DFT results

We ran PET-OMAD-S+D3(BJ) (machine-learned potential) on In4GaSb5 [Imm2] and found that its bulk modulus B is 48 GPa.
We ran r2SCAN on CaAl2C2 [P-3m1] and found that its electron band mass is 0.39 m_0.
We ran PBEsol on ZrGaAl2 [Fmmm] and found that its V/N is 17.2 Å³/atom.
When KMg4Bi3 [R-3m] is calculated with HSE06, the min. optical phonon freq. at Γ (imag. as negative) is 36.56 cm^-1.